Within r²SCAN+rVV10, tetrakis(dimethylamido)hafnium adsorbed on a full inhibitor layer of p-toluidine (bound by toluidine → C7H8N* + ½ H2; 2.0 per nm²) on bare W(110) (1.48 nm² cell) is found to have a shortest H···H distance between the molecule and an inhibitor of 2.10 angstrom, a Δz of the precursor's Hf from the undisturbed layer's top heavy atom, positive above it of 3.7 angstrom and a net Bader charge of the adsorbed molecule of 0.00 e. Within r²SCAN+rVV10, (1,3-cyclohexadiene)(p-cymene)ruthenium adsorbed on a full inhibitor layer of acetic acid (bound by AcOH → C2H3O2* + ½ H2; 7.6 per nm²), less one molecule per cell, on clean ruthenium (0001) surface (simulation cell cross-section 1.57 nm²) is found to have a shortest H···H distance between the molecule and an inhibitor of 2.31 angstrom, a Δz of the precursor's Ru from the undisturbed layer's top heavy atom, positive above it of 4.9 angstrom and a net Bader charge of the adsorbed molecule of 0.01 e.